Calculated properties

* hydroxylated α-quartz SiO2(0001) (9.7 geminal silanols/nm²), ordered monolayer of the aminosilane C10H16F9NSi (O-H* + R-SiMe2(NMe2) → O-SiMe2R* + HNMe2, R = 1H,1H,2H,2H-perfluorohexyl): r²SCAN+rVV10 on rev-vdW-DF2 geometries (remark: not checked against measurements; a small difference, which magnifies errors) ΔE per added molecule (1.95 → 2.44 molecules/nm², ΔE < 0 favorable) -0.9 eV, ΔE per added molecule (2.44 → 3.25 molecules/nm², ΔE < 0 favorable) 0.9 eV
* bare tetragonal SrTiO3(001), SrO-ended, ordered monolayer of the thiol C8H18S (R-SH → RS* + H*, R = octyl, H* on a surface anion): rev-vdW-DF2 (remark: not checked against measurements; a small difference, which magnifies errors; at one density or more, protons moved, so the layer isn't quite the equation's product) ΔE per added molecule (3.30 → 4.95 molecules/nm², ΔE < 0 favorable) -1.4 eV
* (111) face of bare gold, ordered monolayer of the phosphonic acid C10H6F17O3P (R-PO(OH)2 → RPO3* + H2, R = 1H,1H,2H,2H-perfluorodecyl): rev-vdW-DF2 (remark: not checked against measurements; without the herringbone reconstruction; a small difference, which magnifies errors) ΔE per added molecule (2.29 → 2.75 molecules/nm², ΔE < 0 favorable) 0.2 eV, ΔE per added molecule (2.75 → 3.43 molecules/nm², ΔE < 0 favorable) 0.6 eV
* clean RuAl(110), ordered monolayer of the carboxylic acid C7H6O2 (R-COOH → RCOO* + ½ H2, R = phenyl): rev-vdW-DF2 (remark: not checked against measurements; r2SCAN+rVV10's magnetism here may be an artefact; a small difference, which magnifies errors; at one density or more, a carboxylate has bent over, and binds through its carbon too; at one density or more, a ring has leant over, and binds through its carbons) ΔE per added molecule (3.19 → 3.99 molecules/nm², ΔE < 0 favorable) -1.1 eV
* bare rutile GeO2(110), ordered monolayer of the sulfonic acid C8H18O3S (R-SO3H → RSO3* + H*, R = octyl, H* on a surface anion): BEEF-vdW on rev-vdW-DF2 geometries (remark: not checked against measurements; sensitive to the slab's thickness; a small difference, which magnifies errors) ΔE per added molecule (2.80 → 3.74 molecules/nm², ΔE < 0 favorable) -0.9 eV
* clean GaN(10-10), ordered monolayer of the thiol C7H8S (R-SH → RS* + H*, R = benzyl, H* on a surface anion): BEEF-vdW on rev-vdW-DF2 geometries (remark: not checked against measurements; a small difference, which magnifies errors) ΔE per added molecule (2.43 → 3.04 molecules/nm², ΔE < 0 favorable) -2.6 eV, ΔE per added molecule (3.04 → 4.06 molecules/nm², ΔE < 0 favorable) -2.7 eV
* bare Rh(111), ordered monolayer of the phosphonic acid C11H23O3P (R-PO(OH)2 → RPO3H* + ½ H2, R = undec-10-enyl): r²SCAN+rVV10 on rev-vdW-DF2 geometries (remark: not checked against measurements; a small difference, which magnifies errors) ΔE per added molecule (3.22 → 4.02 molecules/nm², ΔE < 0 favorable) -3.0 eV, ΔE per added molecule (4.02 → 4.60 molecules/nm², ΔE < 0 favorable) -1.9 eV
* (110) face of bare niobium, ordered monolayer of the phosphonic acid C4H11O3P (R-PO(OH)2 → RPO3H* + ½ H2, R = butyl): BEEF-vdW on rev-vdW-DF2 geometries (remark: not checked against measurements; a small difference, which magnifies errors) ΔE per added molecule (3.72 → 4.34 molecules/nm², ΔE < 0 favorable) -2.4 eV, ΔE per added molecule (4.34 → 5.21 molecules/nm², ΔE < 0 favorable) -1.5 eV
* bare Ta(110), ordered monolayer of the alkyne C6H10 (R-C≡CH → RCC* + ½ H2, R = butyl): optB88-vdW on rev-vdW-DF2 geometries (remark: not checked against measurements; a small difference, which magnifies errors) ΔE per added molecule (3.72 → 4.35 molecules/nm², ΔE < 0 favorable) -4.4 eV, ΔE per added molecule (4.35 → 5.21 molecules/nm², ΔE < 0 favorable) -3.0 eV
* (110) face of bare tungsten, ordered monolayer of the phosphonic acid C11H26NO3P (R-PO(OH)2 → RPO3H* + ½ H2, R = 11-aminoundecyl): rev-vdW-DF2 (remark: not checked against measurements; a small difference, which magnifies errors) ΔE per added molecule (3.54 → 4.04 molecules/nm², ΔE < 0 favorable) -3.7 eV, ΔE per added molecule (4.04 → 4.72 molecules/nm², ΔE < 0 favorable) -5.0 eV
* (0001) face of bare cobalt, ordered monolayer of the phosphonic acid C18H39O3P (R-PO(OH)2 → RPO3H* + ½ H2, R = octadecyl): rev-vdW-DF2 (remark: not checked against measurements; a small difference, which magnifies errors) ΔE per added molecule (3.17 → 3.81 molecules/nm², ΔE < 0 favorable) -2.7 eV, ΔE per added molecule (3.81 → 4.76 molecules/nm², ΔE < 0 favorable) -3.6 eV
* clean TiN(100), ordered monolayer of the carboxylic acid C8H8O2 (R-COOH → RCOO* + ½ H2, R = benzyl): BEEF-vdW on rev-vdW-DF2 geometries (remark: not checked against measurements; a small difference, which magnifies errors) ΔE per added molecule (3.20 → 3.74 molecules/nm², ΔE < 0 favorable) -2.1 eV, ΔE per added molecule (3.74 → 4.48 molecules/nm², ΔE < 0 favorable) -2.0 eV